First-principles data

PBEsol predicts that the (001) surface of HfZrN2 (space group I41/amd) (9.0 Å film) has a surface energy γ of 1.71 J/m^2.
PET-MAD-S 1.6 (machine-learned potential) predicts that a neutral Ta vacancy (next to 10 Al and 2 Ta) in Ta3Al5 (space group Pmmm) (32-atom cell, Ta-rich) has a defect formation enthalpy ΔHf of 1.26 eV.
PBE+D3(BJ) predicts that HfSn2Se6 (hafnium tin selenide) (space group #12) has an a-axis lattice constant of 13.98 Å, a b lattice parameter of 3.797 Å, a unit-cell parameter c of 8.848 Å, a crystallographic density Dx of 6.465 g cm⁻³, an average nearest-neighbour interatomic distance of 2.698 Å and an angle β between the conventional lattice vectors a and c of 103.3 °.
PBE gives the (100) surface of IrO2 (space group P42/mnm) (4.5 Å film) (remark: doubtful: it includes the strain energy of another functional's geometry) a surface energy γ of 1.89 J/m^2.
HSE06 gives GeSi3(0 1 0) surface (space group #11) (H-terminated 3.9 Å slab) an E_vac − E_CBM of 2.42 eV.
HSE06@PBE predicts that an ultrathin sheet of SnGeSe2 (space group #26) (2-layer slab) (remark: doubtful) has an E_vac − E_CBM of 3.09 eV.
PBE+D3(BJ) predicts that an ultrathin sheet of HfSnS2Se2 (space group #10) (2-layer slab) (remark: doubtful) has a density of states within about 0.2 eV of the Fermi energy of 0.133 states/eV per atom.
PET-MAD-S 1.6 (machine-learned potential) predicts that Ga2AlAsSb2 (space group #44) has an average volume per atom of 26.9 Å3/atom.
PBEsol predicts that the (11-20) surface of H2Cd2O2BrCl (space group P3m1) (3.7 Å film) has an E_vac − E_CBM of 4.04 eV.
PBE predicts that a neutral H interstitial in CdO (space group F-43m) (32-atom cell) has a displacement d_max of the most displaced host atom of 0.602 Å.
PBE gives Cd3F2Br2Cl2 (space group Fmmm) an average volume per atom of 29.7 Å3/atom.
LDA predicts that MoPtS3Se (space group #6) has a magnetic moment of 0.00 μ_B/atom.